Simulation summary

Within HSE06 fit to orders, Monte Carlo, Cs2NiO2 (I4/mmm) (transition: Néel) is found to have a T_N (HSE06, fit to magnetic configurations) of 2 K.